Compound & Symmetry & Theory & Shear modulus (Hill average) [GPa] & Young's modulus (Hill average) [GPa] & Elastic constant C11 [GPa] & Elastic constant C12 [GPa] & Elastic constant C13 [GPa] & Elastic constant C33 [GPa] \\
\hline
AlBi2FeO6 & R3, #146 & PET-OMat-S (machine-learned potential) & 55.04 & 142.5 & 243.3 & 115.8 & 46.70 & 171.8 \\